Crystal  Symmetry  Functional  Result
B4 In1 N3 P2  No. 160  PET-MAD-S 1.6 (machine-learned potential)  elastic modulus C44 87.38 GPa; polycrystalline Poisson's ratio ν (Hill average) 0.382
TiTa2Mo5  I4/mmm  PET-MAD-S 1.6 (machine-learned potential)  elastic modulus C44 56.99 GPa; polycrystalline Poisson's ratio ν (Hill average) 0.327; vL (polycrystal) 4.875 km/s; polycrystalline shear wave velocity 2.471 km/s; Debye temperature from elastic constants 325.2 K